- Ga2Ge2O6(C2O6) (space group C2/c): r2SCAN+rVV10 mass density 4.41 g/cm³, energy above the convex hull of competing phases 89 meV atom⁻¹, cohesive energy (E<sub>coh</sub>) 5.15 eV atom⁻¹
- Ca<sub>2</sub>PbTe<sub>3</sub> (calcium lead telluride) (space group Immm): r2SCAN+rVV10 net spin moment 0.00 μ_B/atom
- Al(N<sub>3</sub>)<sub>3</sub> (space group Pm-3m): HSE06 theoretical electronic band gap 4.72 eV
- zircon GdVO<sub>4</sub>, U: 5, valence: 3: r2SCAN+U, with Gd³⁺ and U = 5 eV position of the highest occupied 4f level (r2SCAN+U) -4.6 eV, lowest-lying empty 4f level position calculated with r2SCAN + Hubbard U 7.5 eV
- NaCaSb (sodium calcium antimonide) (space group F-43m): r2SCANh theoretical direct band gap 2.71 eV, mass density 3.08 g/cm³, energy above the convex hull of competing phases 6 meV atom⁻¹
- ZnGeF4 (space group P-1): r2SCAN mass density 4.23 g/cm³, energy above the convex hull of competing phases 35 meV atom⁻¹, cohesive energy (E<sub>coh</sub>) 3.86 eV atom⁻¹
- BeSiB<sub>2</sub>N<sub>4</sub> (space group Pc): r2SCAN theoretical electronic band gap 5.63 eV
- CuGaGeP<sub>3</sub> (space group P4/nmm): r2SCAN+rVV10 cell volume per atom 16.2 Å3/atom
- Sr<sub>2</sub>HfZn intermetallic (space group P4/nmm): r2SCAN formation energy per atom -0.11 eV atom⁻¹
- Sr<sub>5</sub>Ti<sub>3</sub>Si<sub>16</sub>N<sub>28</sub> (space group P-43m): r2SCAN formation energy per atom -1.31 eV atom⁻¹
- HfNbFe<sub>3</sub>Rh intermetallic (space group R3m): r2SCAN bulk elastic modulus 177 GPa
- K3Mn5Al2Ge2O18 (space group C2/m): r2SCAN+rVV10 (remark: the magnetic order is undecided) net spin moment 0.13 μ_B/atom
- Mg3Ta2N4 (space group P2/m): r2SCAN net spin moment 0.00 μ_B/atom
- GeSiS (space group P-1): r2SCAN+rVV10 cell volume per atom 22.3 Å3/atom
- ScOsO<sub>4</sub> (scandium osmium oxide) (space group P2/c): r2SCAN mass density 7.28 g/cm³, energy above the convex hull of competing phases 10 meV atom⁻¹, cohesive energy (E<sub>coh</sub>) 6.15 eV atom⁻¹
- HfTa2Co9 (space group P-3m1): r2SCAN cell volume per atom 12.1 Å3/atom